Simulation summary

Within PBEsol, the band of the Si-O stretch of O bonded to Hf and Si (mixed with the Hf-O stretch of O bonded to Hf and Si; one mode per cell) at the reacting site before the step O-HfCl3* + H2S → O-HfCl2(SH)* + HCl (earlier: HfCl4 binds at O-H and loses Cl as HCl) on α-cristobalite SiO2(101) with 4.9 single silanols per nm² (1.6 nm² cell) (remark: such values missed their lab check in r2SCAN+rVV10) is found to have a harmonic frequency of 1008 cm-1.

The band of the symmetric Si-H stretch of SiH3 bonded to Si (one mode per cell) at the reacting site after the step SiH4(g) → SiH3* + H* (at an adatom and the nearest rest atom (bare Si and bare Si)) on clean Si(111)-2×2 with adatoms (1.5 nm² supercell) was studied in rev-vdW-DF2 (remark: the product may have lower forms), where its harmonic frequency equals 2117 cm-1.